We ran HSE06 hybrid DFT on CaGeN2 [I-42d] and found that its calculated least direct gap is 3.91 eV.
When ZrAuGa [P-6m2] is calculated with r2SCAN+rVV10, the volume is 18.3 Å³ per atom.
When Hf2S [P63/mmc] is calculated with r2SCAN, from the Fermi surface, the mean plasma frequency is 2.99 eV.
We ran r2SCAN meta-GGA on omega-IrCu2Al7 and found that its bulk modulus is 131 GPa.
When K2WO4 [C2/m] is calculated with phonons at Γ and the response to a field (r2SCAN+U), the static permittivity, as AMSET was given it is 7.2 and the polar phonon's effective energy is 27 meV.
When Zn2V4O9 [C2/m] is calculated with r2SCAN+U (remark: the magnetic order is undecided), the largest atomic moment is 1.41 μB, the magnetisation is 0.00 T and the lead of parallel spins over the best other order is -20 meV per magnetic atom.
When La2PbO [P4/nmm] is calculated with HSE06 hybrid DFT, the calculated band gap is 0.00 eV.
When Ca3SnSe4 [R-3m] is calculated with r2SCAN meta-GGA, the volume is 26.7 Å³ per atom.
We ran r2SCAN+rVV10 on Ho4Zr3O12 [P-1] and found that its volume is 12.9 Å³ per atom.
We ran DD-RSH-CAM on rock-salt MgO and found that its calculated band gap is 8.57 eV. When it is measured, the band gap is 7.8 eV (direct).
When TaNb3In2C2(10-10) [P3m1] is calculated with r2SCAN meta-GGA, the surface energy is 1.87 J/m².
We ran r2SCAN meta-GGA on the (221) surface of Pd2NbAl [Fm-3m] and found that its surface energy is 1.79 J/m².